First-principles data

[transition-state theory on optB88-vdW//r2SCAN+rVV10] W (110), bare, Mo(C6H6)2 adsorbed on a full inhibitor layer of acetylacetone (enol) (bound by Hacac → C5H7O2* + ½ H2; 2.7 per nm²), supercell area of 1.48 nm² (remark: not checked against measurements; a structure isn't fully relaxed; with estimated vibrations): Arrhenius activation energy of molecular desorption (250 °C) = 0.65 eV, log10 of the rate constant of molecular desorption in s⁻¹ (150 °C) = 8.7, log10 of the rate constant of molecular desorption in s⁻¹ (250 °C) = 10.2, log10 of the rate constant of molecular desorption in s⁻¹ (350 °C) = 11.2
[transition-state theory on rev-vdW-DF2//r2SCAN+rVV10] amorphous Si3N4 film surface with NH2 and NH site densities of 4.3 and 4.3 nm⁻², respectively, tricarbonyl(1,3-cyclohexadiene)ruthenium adsorbed on a full inhibitor layer of acetic acid (bound by AcOH + NH2* → C2H3O2* + NH3; 4.3 per nm²), less one molecule per cell,, supercell area of 1.16 nm² (remark: not checked against measurements; one patch of a glass that a learned potential made; the slab has a lower form; with estimated vibrations): Arrhenius activation energy of molecular desorption (250 °C) = 0.53 eV, log10 of the rate constant of molecular desorption in s⁻¹ (150 °C) = 11.7, log10 of the rate constant of molecular desorption in s⁻¹ (250 °C) = 13.0
[transition-state theory on optB88-vdW//r2SCAN+rVV10] Ru (0001), bare, acetic acid adsorbed, supercell area of 1.01 nm² (remark: not checked against measurements): Arrhenius activation energy of molecular desorption (250 °C) = 0.88 eV, log10 of the rate constant of molecular desorption in s⁻¹ (150 °C) = 6.1, log10 of the rate constant of molecular desorption in s⁻¹ (250 °C) = 8.1, log10 of the rate constant of molecular desorption in s⁻¹ (350 °C) = 9.5, log10 of the rate constant of molecular desorption in s⁻¹ (450 °C) = 10.5
[transition-state theory on r2SCAN+rVV10] a-Al2O3 with an OH site density of 7.2 sites/nm², W(CO)6 adsorbed on a full inhibitor layer of (dimethylamino)trimethylsilane (bound by SiMe3(NMe2) + H* → SiC3H9* + C2H7N; 2.7 per nm²), supercell area of 1.11 nm² (remark: not checked against measurements; one patch of a glass that a learned potential made; the slab has a lower form; with estimated vibrations): Arrhenius activation energy of molecular desorption (250 °C) = 0.52 eV, log10 of the prefactor of molecular desorption in s⁻¹ (250 °C) = 16.5, log10 of the rate constant of molecular desorption in s⁻¹ (150 °C) = 10.3, log10 of the rate constant of molecular desorption in s⁻¹ (250 °C) = 11.5, log10 of the rate constant of molecular desorption in s⁻¹ (350 °C) = 12.3
[transition-state theory on r2SCAN+rVV10] Mo (110), bare, MoCl5 adsorbed on a full inhibitor layer of trimethylamine (bound by NMe3 → C3H8N* + ½ H2; 3.3 per nm²), less one molecule per cell,, supercell area of 1.54 nm² (remark: not checked against measurements; with estimated vibrations): Arrhenius activation energy of molecular desorption (400 °C) = 5.71 eV, log10 of the prefactor of molecular desorption in s⁻¹ (400 °C) = 18.1, log10 of the rate constant of molecular desorption in s⁻¹ (250 °C) = -37.0, log10 of the rate constant of molecular desorption in s⁻¹ (400 °C) = -24.7, log10 of the rate constant of molecular desorption in s⁻¹ (550 °C) = -16.9
[transition-state theory on rev-vdW-DF2//r2SCAN+rVV10] methyl-terminated amorphous SiO2 with residual OH (2.8 Si-CH3 and 1.4 OH per nm²), a model of SiOCH, dicarbonyl(cyclopentadienyl)cobalt adsorbed, supercell area of 1.45 nm² (remark: not checked against measurements; one patch of a glass that a learned potential made; the slab may have a lower form): Arrhenius activation energy of molecular desorption (250 °C) = 0.51 eV, log10 of the rate constant of molecular desorption in s⁻¹ (150 °C) = 11.4, log10 of the rate constant of molecular desorption in s⁻¹ (250 °C) = 12.6
[transition-state theory on rev-vdW-DF2//r2SCAN+rVV10] Cu (110), bare, HfCl4 adsorbed, supercell area of 1.08 nm² (remark: this method missed its lab check on desorption): Arrhenius activation energy of molecular desorption (250 °C) = 1.68 eV, log10 of the rate constant of molecular desorption in s⁻¹ (150 °C) = -2.6, log10 of the rate constant of molecular desorption in s⁻¹ (250 °C) = 1.2, log10 of the rate constant of molecular desorption in s⁻¹ (350 °C) = 3.8, log10 of the rate constant of molecular desorption in s⁻¹ (450 °C) = 5.6
[transition-state theory on HSE06-D3(BJ)//r2SCAN+rVV10] OH-covered Cu2O(100) (5.6 bridging OH per nm²), a model for native Cu oxide, tetraisopropoxohafnium adsorbed, supercell area of 1.43 nm² (remark: not checked against measurements; crowded by its periodic images; includes a rearrangement of the surface): Arrhenius activation energy of molecular desorption (250 °C) = 1.66 eV, log10 of the rate constant of molecular desorption in s⁻¹ (150 °C) = 2.8, log10 of the rate constant of molecular desorption in s⁻¹ (250 °C) = 6.6, log10 of the rate constant of molecular desorption in s⁻¹ (350 °C) = 9.2, log10 of the rate constant of molecular desorption in s⁻¹ (450 °C) = 11.0
[transition-state theory on rev-vdW-DF2//r2SCAN+rVV10] a-Ta2O5 with an OH site density of 4.7 sites/nm², tetrakis(dimethylamido)hafnium adsorbed on a full inhibitor layer of trimethoxy(propyl)silane (bound by Si(nPr)(OMe)3 + H* → SiC5H13O2* + CH4O; 1.6 per nm²), supercell area of 1.27 nm² (remark: not checked against measurements; one patch of a glass that a learned potential made; the slab has a lower form; with estimated vibrations): Arrhenius activation energy of molecular desorption (250 °C) = 0.68 eV, log10 of the rate constant of molecular desorption in s⁻¹ (150 °C) = 11.0, log10 of the rate constant of molecular desorption in s⁻¹ (250 °C) = 12.6
[transition-state theory on rev-vdW-DF2//r2SCAN+rVV10] bare TiN(100), MoCl5 adsorbed on a full inhibitor layer of benzotriazole (bound by benzotriazole → C6H4N3* + ½ H2; 5.0 per nm²), 1.78 nm² cell (remark: not checked against measurements; its electronic state is in doubt; the adsorbed precursor is ionized, so this holds only at about one per cell; with estimated vibrations): Arrhenius activation energy of molecular desorption (400 °C) = 0.82 eV, log10 of the rate constant of molecular desorption in s⁻¹ (250 °C) = 8.9, log10 of the rate constant of molecular desorption in s⁻¹ (400 °C) = 10.7, log10 of the rate constant of molecular desorption in s⁻¹ (550 °C) = 11.8
[transition-state theory on rev-vdW-DF2//r2SCAN+rVV10] amorphous HfO2 with 6.7 OH per nm², bis(cyclopentadienyl)dimethylhafnium adsorbed on a full inhibitor layer of acetic acid (bound by AcOH + OH* → C2H3O2* + H2O; 6.7 per nm²), 1.19 nm² cell (remark: not checked against measurements; one patch of a glass that a learned potential made; with estimated vibrations): Arrhenius activation energy of molecular desorption (250 °C) = 0.60 eV, log10 of the rate constant of molecular desorption in s⁻¹ (150 °C) = 10.7, log10 of the rate constant of molecular desorption in s⁻¹ (250 °C) = 12.0, log10 of the rate constant of molecular desorption in s⁻¹ (350 °C) = 12.9
[transition-state theory on r2SCAN+rVV10] amorphous WO3, OH coverage 4.1 nm⁻² (native WOx model), tetrakis(dimethylamido)hafnium adsorbed on a full inhibitor layer of trimethoxy(propyl)silane (bound by Si(nPr)(OMe)3 + H* → SiC5H13O2* + CH4O; 2.0 per nm²), less one molecule per cell,, supercell area of 1.46 nm² (remark: not checked against measurements; one patch of a glass that a learned potential made; with estimated vibrations): Arrhenius activation energy of molecular desorption (250 °C) = 0.97 eV, log10 of the prefactor of molecular desorption in s⁻¹ (250 °C) = 19.1, log10 of the rate constant of molecular desorption in s⁻¹ (150 °C) = 7.6, log10 of the rate constant of molecular desorption in s⁻¹ (250 °C) = 9.8, log10 of the rate constant of molecular desorption in s⁻¹ (350 °C) = 11.3
[transition-state theory on rev-vdW-DF2//r2SCAN+rVV10] hydroxylated monoclinic ZrO2(-111) with 4.5 bridging OH nm⁻², tetrakis(dimethylamido)hafnium adsorbed on a full inhibitor layer of butylphosphonic acid (bound by BuPO3H2 + OH* → PC4H10O3* + H2O; 4.5 per nm²), less one molecule per cell,, supercell area of 1.33 nm² (remark: not checked against measurements; the reference layer relaxed to a lower form; with estimated vibrations): Arrhenius activation energy of molecular desorption (250 °C) = 0.67 eV, log10 of the rate constant of molecular desorption in s⁻¹ (150 °C) = 11.1, log10 of the rate constant of molecular desorption in s⁻¹ (250 °C) = 12.6
[transition-state theory on optB88-vdW//r2SCAN+rVV10] amorphous InGaZnO4 with 6.9 OH per nm², tetrakis(dimethylamido)hafnium adsorbed on a full inhibitor layer of aniline (bound by aniline + OH* → C6H6N* + H2O; 4.3 per nm²), less one molecule per cell,, 1.16 nm² cell (remark: not checked against measurements; one patch of a glass that a learned potential made; the slab has a lower form; with estimated vibrations): Arrhenius activation energy of molecular desorption (250 °C) = 1.06 eV, log10 of the rate constant of molecular desorption in s⁻¹ (150 °C) = 6.5, log10 of the rate constant of molecular desorption in s⁻¹ (250 °C) = 8.9, log10 of the rate constant of molecular desorption in s⁻¹ (350 °C) = 10.5